A complex of a magnesium substitutional on boron and a nitrogen vacancy defect in c-boron nitride (spin-1/2 center with charge -1, near-Cs symmetry) was studied in PBEsol on HSE06 geometries, where its net spin on all the B atoms equals 0.76 electrons, its net spin on all the Mg atoms equals 0.08 electrons and its net spin on all the N atoms equals 0.16 electrons.